DFT results

- regular Si–Si pair bond in the near-interface region of Si$_4$O$_5$N$_2$ on Si(001), 0.1 Å into the amorphous Si4O5N2 from interface 2, total charge +1, reaction: Si-H-Si → Si-Si + H on a nearby anion: HISS (remark: one path at one site in one model; an end point may not be fully relaxed; the path dips below its start; the products have a lower arrangement; not checked against measurements) reaction energy ΔE$_r$ (E$_{FS}$ − E$_{IS}$) 0.06 eV
- O vacancy in the vicinity of the a-Al$_2$O$_3$/a-ZrO$_2$ interface, 0.1 Å into the amorphous Al2O3 from interface 1, total charge 0, reaction: the O vacancy + H2 → 2 H on its cations: r2SCAN+rVV10 (remark: one path at one site in one model; the start was held apart, and is no minimum; the H2 is bound to the site; not checked against measurements) reaction energy ΔE$_r$ (E$_{FS}$ − E$_{IS}$) -1.36 eV
- O dangling bond (one Hf back-bond) near the a-HfO$_2$/1L-WS$_2$ interface, 1.4 Å into the amorphous HfO2 from interface 1, total charge 0, reaction: O-H + H′2 → O-H′ + HH′: r2SCAN+rVV10 (remark: one path at one site in one model; not checked against measurements) reaction energy ΔE$_r$ (E$_{FS}$ − E$_{IS}$) 0.07 eV
- O₂Si≡Si• centre near the SiO$_2$/Si(110) interface, 1.4 Å into the amorphous SiO2 from interface 1, total charge 0, reaction: Si• + HF → Si-F + H: r2SCAN (remark: one path at one site in one model; the released atom ends up bonded, not free; not checked against measurements) reaction energy ΔE$_r$ (E$_{FS}$ − E$_{IS}$) -1.21 eV
- As dangling bond (backed by two Ga and one As) near the interface of Al2O3 on As-terminated GaAs(001), 1.2 Å into the GaAs from interface 1, the upper As-terminated (001) face of GaAs against Al2O3, total charge 0, reaction: As• + H2 → As-H + H: r2SCAN (remark: one path at one site in one model; the released atom ends up bonded, not free; not checked against measurements) reaction energy ΔE$_r$ (E$_{FS}$ − E$_{IS}$) 0.23 eV
- Si-centred dangling bond with mixed Si₂Ge back-bonding in HfO$_2$/SiO$_2$/Si$_{0.75}$Ge$_{0.25}$(001) strained to Si, 0.4 Å into the Si0.75Ge0.25 from interface 1, the upper (001) face of Si0.75Ge0.25 against SiO2, total charge 0, reaction: among the atoms of Si• + HF, a step that breaks Ge-Si, Hf-F and O-H and forms Si-F and Si-H: HSE06 (remark: one path at one site in one model; not checked against measurements) reaction energy ΔE$_r$ (E$_{FS}$ − E$_{IS}$) 0.92 eV
- N dangling bond (backed by two Si) near the interface of Si$_3$N$_4$ on Si(001), 0.0 Å into the Si from interface 2, total charge +1, reaction: among the atoms of N-H + H in a bond of the channel, a step that breaks Si-H and Si-H and forms Si-Si and N-H: r2SCAN (remark: one path at one site in one model; the reactants have a lower arrangement; the same calculation in HSE06 missed its lab check) reaction energy ΔE$_r$ (E$_{FS}$ − E$_{IS}$) -1.65 eV
- O vacancy in the vicinity of the a-InGa$_3$Zn$_2$O$_8$/a-Al$_2$O$_3$ interface, 1.9 Å into the amorphous Al2O3 from interface 2, total charge +1, reaction: H in the O vacancy → the vacancy + H on a nearby anion: HISS (remark: one path at one site in one model; not checked against measurements) reaction energy ΔE$_r$ (E$_{FS}$ − E$_{IS}$) 1.99 eV
- regular Si-O bond near the interface of SiO2 on the polar faces of 4H-SiC, 0.1 Å into the amorphous SiO2 from interface 1, the Si face, (0001), of 4H-SiC against SiO2, total charge 0, reaction: Si-O + H2O → Si-OH + H-O: r2SCAN (remark: one path at one site in one model; the bonds that change differ from those named; not checked against measurements) reaction energy ΔE$_r$ (E$_{FS}$ − E$_{IS}$) 5.04 eV
- an O vacancy near the interface of monoclinic HfO2(001) on amorphous SiO2, 2.5 Å into the monoclinic HfO2 from interface 1, total charge 0, reaction: among the atoms of the O vacancy + H2, a step that breaks Hf-H and forms Hf-H and Hf-H: HSE06 (remark: one path at one site in one model; the start was held apart, and is no minimum; the path dips below its end; the products have a lower arrangement; not checked against measurements) reaction energy ΔE$_r$ (E$_{FS}$ − E$_{IS}$) -0.95 eV
- SiO$_2$ on Si$_{0.75}$Ge$_{0.25}$(110) strained to the silicon lattice, Si dangling bond (backed by three Si, a centre of the Pb family) near the interface, 0.9 Å into the Si0.75Ge0.25 from interface 1, total charge 0, reaction: Si• + H2 → Si-H + H: r2SCAN (remark: one path at one site in one model; the released atom ends up bonded, not free; the reactants have a lower arrangement; the products have a lower arrangement; the same calculation in HSE06 missed its lab check) reaction energy ΔE$_r$ (E$_{FS}$ − E$_{IS}$) 0.16 eV
- an N dangling bond (backed by two Ga and one Al) near the interface of Si3N4 on the polar faces of Al0.25Ga0.75N, 1.0 Å into the Al0.25Ga0.75N from interface 2, the N face, (000-1), of Al0.25Ga0.75N against Si3N4, total charge 0, reaction: N-H + H′2 → N-H′ + HH′: r2SCAN+rVV10 (remark: one path at one site in one model; an end point may not be fully relaxed; the path dips below its end; not checked against measurements) reaction energy ΔE$_r$ (E$_{FS}$ − E$_{IS}$) 0.00 eV